Simulation summary

Calculations on the (001) surface of potassium fluoride (Fm-3m, #225) (5.4 Å film) with DFT-PBE yield a surface energy of 0.17 J/m2.
Calculations on Ta substituting for Nb in NbNi3 (Pmmn) (1 in 8) with DFT (r2SCAN) (remark: doubtful: it includes the strain energy of another functional's geometry) yield a ΔE_sub of -0.21 eV.
Calculations on a sheet of Ge2SbScSe5 (P3m1) (1 layer) with rev-vdW-DF2 yield a formation enthalpy of -0.61 eV/atom.
Calculations on ZrHf2SiO8 (Pmmm) with DFT-PBE yield a mass density of 7.079 g/cm³, an average nearest-neighbor distance of 1.988 Å, a lattice parameter along the a axis of 3.132 Å, a lattice parameter b of 6.667 Å, a c of 6.788 Å and an average bond length from Hf to its 6 closest atoms of 2.098 Å.